First-principles data

Within DFT (PBEsol), rock salt YbSe (Fm$\bar{3}$m, cubic) (under biaxial strain of +3% in the (001) plane) (remark: doubtful) is found to have a distance from ytterbium to the closest atom in its first coordination shell of 2.880 Å, a first-shell Yb bond distance (max.) of 2.984 Å and an ε$_{zz}$ (z normal to the (001) plane) of -0.603 %.